Simulation summary

4H-SiC, B–Cl complex (BSi–ClC), in its lowest form at each charge | HSE06 (remark: not checked against measurements) | change in formation energy at a hydrostatic volume change of -1.5% (charge 0) 111 meV | change in formation energy at a hydrostatic volume change of +1.5% (charge 0) -114 meV | change in formation energy at -2% biaxial strain in the (001) plane (charge 0) 323 meV | change in formation energy at +2% biaxial strain in the (001) plane (charge 0) -422 meV | change in formation energy at -1% strain under uniaxial stress along [100] in the most favourable orientation (charge 0) 38 meV | change in formation energy at +1% strain under uniaxial stress along [100] in the most favourable orientation (charge 0) -116 meV
GaAs, Ta incorporated on the Ga sublattice (TaGa), in its lowest form at each charge | HSE06 | change in formation energy at a hydrostatic volume change of -1.5% (charge 0) 54 meV | change in formation energy at a hydrostatic volume change of +1.5% (charge 0) -51 meV | change in formation energy at -2% biaxial strain in the (001) plane in the most favourable orientation (charge 0) 71 meV | change in formation energy at +2% biaxial strain in the (001) plane in the most favourable orientation (charge 0) -86 meV | change in formation energy at -1% strain under uniaxial stress along [110] in the most favourable orientation (charge 0) 18 meV | change in formation energy at +1% strain under uniaxial stress along [110] in the most favourable orientation (charge 0) -21 meV